Calculated properties

optB88-vdW//rev-vdW-DF2 predicts that the reaction MoCp2Cl2(g) + 2/3 BH3(g) → Mo(s) + 2 CpH(g) + 2/3 BCl3(g) (remark: this method missed its lab check, putting depositions too far uphill) has an electronic reaction energy of -0.29 eV, a reaction free energy with each gas at 1 bar (200 °C) of -1.18 eV, a reaction free energy with each gas at 1 bar (300 °C) of -1.36 eV and a reaction free energy with each gas at 1 bar (400 °C) of -1.53 eV. ωB97M-V/C-PCM//B3LYP-D4 gives the Si–O bond-breaking reaction of the SiO₂ model cluster Si(OH)F₂-OSi(OH)₃ with HO₂⁻ (O–O bond retained) in water (associative attack at 1 molar etchant, with 3 more water molecules included explicitly) (remark: this method missed its lab check) a Gibbs energy barrier at 25 °C (largest rise from the reactants or any minimum reached first, even off the path) of 84.7 kJ/mol and a log10 of the Eyring rate per bond in s⁻¹ (25 °C, 1 mol/L of etchant) of -2.0. LAK on r²SCAN geometries gives an O atom (bonded to 1 In, 2 Ga and 1 Zn; 3.58 Å from the defect) at an O vacancy (charge +2; the missing O was bonded to 2 In and 1 Ga; nearest metals In at 2.3 Å, Ga at 2.7 Å, In at 2.8 Å, Ga at 3.1 Å and Ga at 3.3 Å) in amorphous oxide with a metal composition of In:Ga:Zn = 1:4:1 (remark: such values missed their lab check; a learned potential made the glass) a quadrupole coupling C_Q of ¹⁷O of -4.24 MHz. RPBE//rev-vdW-DF2 predicts that the splitting of surface-bound AlH(CH₃)₂ into surface-bound Al(CH₃)₂ and H on the Al/Rh-terminated (110) face of RhAl already carrying 15.8 adsorbed rhodium atoms per square nanometer (1.01 nm² surface supercell) (remark: this method puts whole depositions too far uphill; a bond is so stretched that an adsorbate may be little more than its pieces; a pose with a barely broken bond is lower; an adsorbed state may be short-lived; it may split as it lands) has a reaction energy (each species adsorbed separately) of 0.13 eV.